First-principles data

With LAK on r2SCAN geometries, we obtain for the nearest metal to an H on metal at an O vacancy holding one H (charge +1) in a-InGaZnO (In:Ga:Zn = 4:1:1) (remark: such values missed their lab check, which had only other elements; a learned potential made the glass; some sites include a lasting rearrangement of the glass) an average absolute ¹¹⁵In quadrupole coupling constant C_Q over 14 sites occupied by In of 222 MHz, a smallest ¹¹⁵In NMR quadrupolar coupling magnitude C_Q among 14 sites where the atom in question is indium of 66 MHz, a ¹¹⁵In nuclear quadrupole coupling constant C_Q (absolute value, maximum over 14 indium sites) of 385 MHz, a ¹¹⁵In NQCC (C_Q) magnitude scatter (1σ, N = 14 In sites) of 95 MHz, a mean abs(C_Q) of ¹¹⁵In over 6 sites coordinated by 4 O and 1 H of 286 MHz and a mean abs(C_Q) of ¹¹⁵In over 8 sites coordinated by 5 O and 1 H of 174 MHz.